## N• centre with two Si back-bonds near the interface of nitrided SiO2 on Si0.75Ge0.25(110) with its in-plane lattice matched to Si, 0.3 Å into the amorphous SiO2 from interface 2, total charge 0, reaction: N-H → bare N + H on a nearby anion
r2SCAN + transition-state theory with a kT/h prefactor results
remark: one path at one site in one model; not checked against measurements
log₁₀ of the forward reaction rate (s⁻¹) including zero-point energy at 125 °C: -14.9
log₁₀ of the forward reaction rate (s⁻¹) including zero-point energy at 400 °C: -3.3

## dangling bond on an N atom bonded to three Ga, near SiO2/polar-GaN interfaces, 0.9 Å into the GaN from interface 2, the N face, (000-1), of GaN against SiO2, total charge 0, reaction: N-H + H′2 → N-H′ + HH′
RPBE + transition-state theory with a kT/h prefactor results
remark: one path at one site in one model; not checked against measurements
log₁₀ of the forward reaction rate (s⁻¹) including zero-point energy at 125 °C: -20.8
log₁₀ of the forward reaction rate (s⁻¹) including zero-point energy at 400 °C: -6.8
log10 k_−1 (k_−1 in s⁻¹, reverse step, ZPE-corrected) at 125 °C: -20.8
log10 k_−1 (k_−1 in s⁻¹, reverse step, ZPE-corrected) at 400 °C: -6.8